First-principles data

Task: estimate the DFT-LDA result for tetragonal Cu₂S (uniaxial [110] strain of +1%, laterally clamped).
Answer: effective mass of electrons 0.25 mₑ

Q: What does DFT (PBE) give for Mg2HfGeO6 [R3]?
A: The effective mass of electrons is 0.45 mₑ.